| compound | space group | system | method | remark | conduction-band effective mass [m_e] |
|---|---|---|---|---|---|
| InGaS2 | R3m | - | PBE+D3(BJ) | - | 0.16 |
| AgBiPCl | R3m | - | r²SCAN+D4 | doubtful | 0.28 |
| WMoSSe3 | Cm | sheet, 2 layers | optB88-vdW | - | 0.51 |
| BiAs2SbSe3Te3 | - | 2D sheet | PBEsol | - | 0.10 |
| Ba2TiSnO6 | Fm-3m | - | PBE+U | - | 0.48 |
| NaAgAu2F8 | I422 | - | PBEsol+D3(BJ) | - | 1.61 |
| HgMg4ZnS4Se2 | Cm | - | PBE | - | 0.21 |
| Sb2SSeTe | R3m | - | r²SCAN+D3(BJ) | - | 0.54 |
| Sn6MgZnO8 | - | 2D sheet | PBEsol | - | 0.53 |
| CaMgSiCO6 | R3 | - | PBE+D4 | - | 0.79 |
| Rb2Au2ICl5 | P1 | - | PBEsol | - | 0.15 |
| Sn4Ge4SSe5Te2 | Pm | - | rev-vdW-DF2 | - | 0.27 |